PBE0-D3(BJ) gives the gas-phase reaction YCl3(OMe2) → YCl3 + Me2O a Y-O distance to the leaving ligand in the reactant of 2.291 Å, a total Wiberg-Mayer bond order to the leaving ligand of 0.37, a relaxed force constant of the bond that breaks of 105 N/m, a Bader charge on the leaving ligand in the reactant of 0.06 e and an electronic dissociation energy to unrelaxed fragments of 147 kJ/mol. PBE0-D3(BJ) gives the gas-phase reaction YCl2(OSiMe3) → YCl2 + OSiMe3 a Y-O distance to the leaving ligand in the reactant of 1.986 Å, a total Wiberg-Mayer bond order to the leaving ligand of 0.99, a relaxed force constant of the bond that breaks of 324 N/m, a Bader charge on the leaving ligand in the reactant of -0.69 e and an electronic dissociation energy to unrelaxed fragments of 557 kJ/mol.